Simulation summary

When the Mg_Hf–W_Hf center in monoclinic HfO₂ (charge -2, spin 1, about C1 symmetry, nucleus: Hf with 7 O at 2.04 to 2.24 Å, 3.42 Å from the atom with the most spin) is calculated with HSE, the net spin on the atom (in its Voronoi cell) is 0.003 electrons and the net d spin on the atom (in its PAW sphere) is 0.002 electrons.
When a Zn atom (neighbours O at 1.93, 1.93, 2.07, 2.09 and 2.26 Å; nearest metal Ga at 2.93 Å; 2.7 Å from the defect) at interstitial H (charge +1; as a hydroxyl; nearest metals In at 2.6 Å, Zn at 2.7 Å, In at 2.8 Å, Zn at 2.9 Å and In at 3.0 Å) in amorphous InGaZnO_x (In/Ga/Zn molar ratio 1/2/1) is calculated with HSE06 on r2SCAN geometries (remark: such values missed their lab check; a learned potential made the glass), the quadrupole coupling C_Q of ⁶⁷Zn is -24.1 MHz and the field-gradient asymmetry η is 0.79.
When the ligand transfer F* + HCl → Cl* + HF, which hands Cl to a top Y atom (originally bonded to 8 F) on YF3(010) (1.66 nm² cell) is calculated with transition-state theory on ωB97M-V//r2SCAN+rVV10 (remark: r2SCAN+rVV10 missed its lab check on barriers; a lower path may exist), the log10 of the rate of crossing the barrier in s⁻¹ (from the gas at 1 Torr, per free site, 150 °C) is -0.4, the log10 of the rate of crossing the barrier in s⁻¹ (from the gas at 1 Torr, per free site, 250 °C) is 0.1, the log10 of the rate of crossing the barrier in s⁻¹ (from the gas at 1 Torr, per free site, 350 °C) is 0.4, the log10 of the rate constant of crossing the barrier in s⁻¹ (from the adsorbed state, 150 °C) is 5.0, the log10 of the rate constant of crossing the barrier in s⁻¹ (from the adsorbed state, 250 °C) is 6.4 and the log10 of the rate constant of crossing the barrier in s⁻¹ (from the adsorbed state, 350 °C) is 7.3.
We ran PBEsol on HSE06 geometries on a Ge dangling bond (backed by two Ge and one Si) (charge 0; spin moment 1 μB; 0.5 Å into the Si0.25Ge0.75 from the interface; nearest its centre are Ge at 0.0 Å, Si at 2.5 Å and Ge at 2.5 Å) in a stack of SiO₂/relaxed Si₀.₂₅Ge₀.₇₅(001) (remark: atoms' shifts narrowly missed their lab check; one small model of the interface; the alloy is an ordered stand-in) and found that its initial-state Ge 2p binding-energy shift caused by the defect (one atom 3.8 Å from the defect's centre) is 0.01 eV, its initial-state Ge 2p binding-energy shift caused by the defect (one atom 3.9 Å from the defect's centre) is 0.01 eV, its initial-state O 1s binding-energy shift caused by the defect (one atom 3.9 Å from the defect's centre) is -0.02 eV, its initial-state O 1s binding-energy shift caused by the defect (one atom 4.0 Å from the defect's centre) is -0.01 eV, its initial-state Si 2p binding-energy shift caused by the defect (one atom 4.0 Å from the defect's centre) is 0.00 eV and its initial-state Si 2p binding-energy shift caused by the defect (one atom 4.1 Å from the defect's centre) is -0.01 eV.
We ran harmonic transition-state theory on optB88-vdW//rev-vdW-DF2 on the reaction SiHCl₃* → SiHCl₂* + Cl* on Si-terminated NbSi₂(10-12) precovered with 3.9 N(CH₃)₂ per nm² (slab cell with a surface area of 1.53 nm²) (remark: the same calculation in rev-vdW-DF2 missed its lab check on clean surfaces' barriers; the surface itself rearranges; the layer rearranges into a higher form than its reference, and a lower one may exist; the barrier may be too low, as DFT didn't follow the whole path) and found that its log10 of the backward rate constant in s⁻¹ (300 °C, per site at unit coverages) is 1.2.
When polar orthorhombic (Pca21) HfO2 with Na on 6.25% of the cation sites and compensating vacancies on 4.69% of the O sites (stress-free, one quasi-random Hf30Na2O61 cell) is calculated with r2SCAN+rVV10, the volume per cation site is 33.28 Å³ and the mean polar displacement of the anions from their fluorite sites is 0.215 Å.
We ran ωB97X-D3(BJ) on the reactant complex of the gas-phase ligand exchange ScCl3 + BBr3 → ScBrCl2 + BBr2Cl (singlet) and found that its Sc-Cl distance (bond that the reaction breaks) is 2.30 Å, its Sc-Cl Mayer bond order (bond that the reaction breaks) is 1.00, its B-Br distance (bond that the reaction breaks) is 1.96 Å, its B-Br Mayer bond order (bond that the reaction breaks) is 1.08, its Sc-Br distance (bond that the reaction forms) is 2.73 Å and its Sc-Br Mayer bond order (bond that the reaction forms) is 0.42.
We ran ωB97M-V//ωB97X-D3(BJ) on the gas-phase dissociation Pt(NH2)(acac) → Pt(acac) + NH2 (acac: acetylacetonato) (remark: not checked against measurements) and found that its bond dissociation energy at 0 K is 3.50 eV.
When the V_As–Hᵢ center in GaAs (net spin moment: 0 μB for charge +2, 1 μB for charge +1, metastable defect configuration for charge +1) is calculated with DD-r2SCAN (remark: one charge is never the lowest (negative U)), the transition level above valence band (+2/+1) is 0.74 eV and the transition level below conduction band (+2/+1) is 0.61 eV.
We ran rev-vdW-DF2 on CO₂* decomposition into CO* and O* on molybdenum (321) precovered with 9.0 CO nm⁻² (slab cell with a surface area of 1.11 nm²) (remark: the layer has a lower arrangement that the search missed; the barrier may be far too high, as the path may not begin at the reactant's lowest pose; the layer rearranges into a higher form than its reference, and a lower one may exist; the search may have missed a lower arrangement of the layer) and found that its C-O distance in the transition state (breaking bond) is 1.65 Å, its magnitude of the transition state's imaginary frequency (rigid slab) is 353 cm-1, its net Bader charge on the adsorbate in the transition state is -1.05 e and its zero-point correction to the forward barrier is -0.05 eV.
When the Mg_Ga–Mg_Ga center in GaP (charge -1, spin 1/2, about C2v symmetry, nucleus: Ga with 4 P at 2.33 to 2.37 Å, 4.47 Å from the atom with the most spin, mean of 4 alike) is calculated with HSE (remark: probably depends on the cell's size; the isotropic part lacks core polarization), the principal ⁶⁹Ga hyperfine value (smallest in size) is -18.5 MHz, the principal ⁶⁹Ga hyperfine value (middle in size) is -19.5 MHz and the principal ⁶⁹Ga hyperfine value (largest in size) is -20.7 MHz.
When a surface Zr atom (bonded to 5 O, and to S of the adsorbate; 0.8 Å below the adsorbate-free surface's top heavy atom) beside reacted EtSH (split into C2H5S (on Zr) and H (on O)) on pristine (001) facet of m-ZrO₂ (coverage 0.93 × 10¹⁴ cm⁻²) is calculated with r2SCAN+rVV10 (remark: the surface is metastable, as it has a lower form; other products may be lower), the shortest bond length Zr-O is 2.03 Å, the longest bond length Zr-O is 2.31 Å and the bond length Zr-S (to the adsorbate) is 2.68 Å.
When the gas-phase silylation Ir(acac)3 + SiH4 → Ir(SiH3)(acac)2 + Hacac (Hacac: acetylacetone (enol), acac: acetylacetonate) is calculated with ωB97M-V//ωB97X-D3(BJ), the Eckart tunneling factor at the highest transition state (100 °C) is 1.5, the Eckart tunneling factor at the highest transition state (200 °C) is 1.3, the Eckart tunneling factor at the highest transition state (300 °C) is 1.2 and the Eckart tunneling factor at the highest transition state (400 °C) is 1.1.
When an O atom (bonded to 3 Ga and 1 Zn; 3.95 Å from the defect) at an O vacancy (charge 0; the missing O was bonded to 3 Ga; nearest metals Ga at 1.5 Å, Ga at 1.6 Å, Ga at 2.3 Å, Ga at 3.4 Å and Ga at 3.4 Å) in amorphous gallium-zinc oxide (5:1 Ga:Zn) is calculated with HSE06 on r2SCAN geometries (remark: such values missed their lab check; a learned potential made the glass), the quadrupole coupling C_Q of ¹⁷O is 3.69 MHz.
We ran r²SCAN on a Ga atom (with a share of the trapped electrons; neighbours O at 1.86, 1.88 and 1.94 Å; nearest metal In at 3.07 Å; 1.67 Å from the defect) at an O vacancy (charge 0; the missing O was bonded to 2 In and 2 Ga; nearest metals Ga at 1.7 Å, In at 1.9 Å, Ga at 2.6 Å, In at 2.7 Å and Ga at 3.6 Å) in amorphous InGaZnO_x (In/Ga/Zn molar ratio 2/3/1) (remark: not checked against measurements; a learned potential made the glass; with the core hole its sign may differ) and found that its initial-state Ga 1s binding-energy shift (relative to its element's mean in the defect-free film) is -0.33 eV and its initial-state Ga 1s binding-energy shift (relative to the same atom without the defect) is 0.10 eV.
When an O atom (bonded to 3 In and 1 Ga; to 2 In and 1 Ga without the defect; 3.01 Å from the defect) at interstitial H (charge -1; as a hydroxyl; nearest metals Ga at 2.6 Å, In at 2.7 Å, In at 2.9 Å, In at 2.9 Å and Ga at 2.9 Å) in amorphous indium-gallium oxide (1:1 In:Ga) is calculated with LAK on r2SCAN geometries (remark: such values missed their lab check; a learned potential made the glass; metals trap two of the electrons, and in HSE06 such forms are almost never as stable as charge +1; the sign means little, as η is near 1), the quadrupole coupling C_Q of ¹⁷O is -3.41 MHz.
We ran ωB97X-D3(BJ) on gaseous Ir(SiHCl2)Cl2 and found that its dipole moment is 0.92 D.
When the Al_Si–C_Si center in beta-SiC (lowest-energy configuration for each charge state) is calculated with DD-r2SCAN (remark: not checked against measurements), the transition level above valence band (+1/0) is 0.13 eV, the pressure coefficient of the transition level's height above the valence band (+1/0) is -20 meV/GPa and the pressure coefficient of the transition level's depth below the conduction band (+1/0) is 18 meV/GPa.
When the etch step (*Ge)3Ge(OCH3) + HF(g) → (*Ge)2GeF(OCH3) + *GeH (HF breaking the Ge-Ge back bond) on H-terminated Ge(111) with one H per top-layer Ge atom (1.25 nm² slab cell) is calculated with rev-vdW-DF2//r2SCAN+rVV10 (remark: r2SCAN+rVV10 missed its lab check on barriers), the activation barrier (from the adsorbed state) is 2.09 eV, the transition-state energy (relative to the separated reactants) is 1.55 eV and the reverse barrier is 1.16 eV.
When Ru(Me-amd)2(CO)2 adsorbed on Ru(0001) precovered with 13.2 Al per nm² (1.59 nm² cell, Me-amd: N,N'-dimethylacetamidinate) is calculated with rev-vdW-DF2 (remark: this method missed its lab check on clean surfaces; the search may have missed a lower arrangement of the layer), the adsorption energy (negative if bound) is -1.83 eV.
We ran r2SCAN-D4/SMD//B3LYP-D4 on water-induced Si–O bond rupture in a low-κ organosilicate modeled as a Si(CH₃)(OH)₂-OSiH₃ cluster in aqueous solution (microsolvated with 1 extra H2O, in neat H2O, adduct-free direct route) (remark: this method missed its lab check; the change with temperature is unreliable) and found that its log10 of the Eyring rate per bond in s⁻¹ (80 °C, in pure water) is -5.6 and its log10 of the Eyring rate per bond in s⁻¹ (160 °C, in pure water) is -3.7.
When Sb migration by the vacancy mechanism in MoSi2 (I4/mmm) (on Si's site, paired with a vacancy of Si, rich limits set by the pure elements or spontaneous vacancies, ignoring other compounds) is calculated with RPBE on r2SCAN geometries (remark: the same calculation in r2SCAN missed its lab check; may not be converged with the cell's size; diffusion in real samples may be far faster), the activation energy of diffusion with equilibrium vacancies (Mo-rich) is 1.46 eV and the activation energy of diffusion with equilibrium vacancies (Si-rich) is 2.15 eV.
When an O atom (bonded to 1 In and 3 Zn; 3.05 Å from the defect) at an O vacancy holding one H (charge +1; as H on metal; the missing O was bonded to 1 In and 2 Zn; nearest metals Zn at 1.8 Å, In at 2.1 Å, Zn at 2.4 Å, Zn at 3.4 Å and Zn at 3.5 Å) in amorphous indium-zinc oxide (1:1 In:Zn) is calculated with r²SCAN (remark: such values missed their lab check; a learned potential made the glass; the structure isn't a minimum in HSE06), the quadrupole coupling C_Q of ¹⁷O is -1.20 MHz and the field-gradient asymmetry η is 0.25.
When substitutional Nb at a site 2.3 Å below the Pd(111) surface is calculated with rev-vdW-DF2 (remark: this method missed its lab check on pure metals), the substitution energy (Nb taken from solid Nb, Pd returned to solid Pd) is -3.16 eV and the segregation energy (from the like site 4.5 Å deep, negative if this site is favored) is -0.28 eV.